crystal; space group; case; functional; remark; result
Zr3AgZn2; P4/mmm; (001) biaxial strain, ε = +1.6%; DFT-PBEsol; -; average volume per atom 18.5 A^3/atom
CaCdSi; P6_3/mmc; -; vdW-DF3-opt2; -; density of states N(E) averaged over approximately E_F ± 0.2 eV 0.168 states/eV per atom
Cu3Al; Imm2; on the lattice of Ag3Al; DFT-r2SCAN; -; lowest ω_opt(Γ) (< 0 if imaginary) 50.04 cm-1
YCuP2; I-4m2; -; DFT (LDA); doubtful; average v_F 4.659 10⁵ m/s
Li2AuIn; F-43m; -; DFT-r2SCAN; -; "electron-phonon coupling constant λ 0.467; mean free path of electrons at room temperature 11.11 nm"
CuAgCl2; P-4m2; -; PET-MAD-S 1.6 (machine-learned potential); -; "elastic constant C11 49.21 GPa; elastic constant C12 34.56 GPa; elastic constant C13 46.47 GPa; elastic constant C33 60.29 GPa; elastic constant C44 -1.65 GPa"
Ga2S2Te; Cc; under uniaxial strain of +1.5% in the [100] direction; PET-MAD-S 1.6 (machine-learned potential); -; lowest ω_opt(Γ) (< 0 if imaginary) 55.37 cm-1
Sr4GeS5; I4; under 4 GPa; DFT-PBEsol; -; calculated band gap 1.88 eV
PbSn4S5; C2/m; -; PET-MAD-S 1.6 (machine-learned potential); -; "modulus of rigidity (Hill average) 27.51 GPa; E_Hill 70.68 GPa; Poisson's ratio ν_H in the Hill approximation 0.285; longitudinal wave speed c_L in a polycrystal 4.055 km/s; S-wave velocity of the polycrystalline material 2.225 km/s; Debye temperature (elastic) 252.0 K"
Hf2Nb7; C2/m; -; SG4; -; calculated band gap 0.00 eV
Cs2KRbAgAuP2; P1; -; TPSS; doubtful: it includes the strain energy of another functional's geometry; mixing energy relative to Cs2KRbAu2P2 and Cs2KRbAg2P2 in the Pm structure -1.865 meV per atom
Cd6HfO8; Fm-3m; -; DFT-HSE06; -; bulk modulus K 126 GPa